Simulation summary

FeNiAs₄ in #166, Si replacing As (Si_As) (4-fold site), 1 out of 16 by MS2 => electronic density of states near the Fermi level (within about 0.4 eV) 0.458 states/eV per atom
BaSrHf2Pt4Bi4 in R3m by DFT (PBE) => electronic density of states near the Fermi level (within about 0.4 eV) 0.273 states/eV per atom